Simulation summary

HgZnSSe (space group P3m1), neutral antisite Zn on the Hg sublattice (ZnHg) (site 4 of 4), pure-element reservoirs, 48-atom supercell | RPBE (remark: doubtful: it includes the strain energy of another functional's geometry) | formation energy -1.15 eV
Ba2LaCu2TlO7 (space group Pmm2), neutral O vacancy (site 4 of 4), 26-atom cell, from the pure elements | DFT (PBEsol) | formation energy 2.36 eV
barium titanium niobium oxide (Ba2TiNbO6) (space group P4/mmm), neutral native Ba interstitial (Ba_{i}), pure-element reservoirs, 30-atom supercell | DFT (PBEsol) (remark: doubtful) | formation energy 11.69 eV
CuAl6 (space group C2/m), neutral O interstitial, 28-atom cell, Cu-rich | DFT (LDA) (remark: doubtful: it includes the strain energy of another functional's geometry) | formation energy -4.21 eV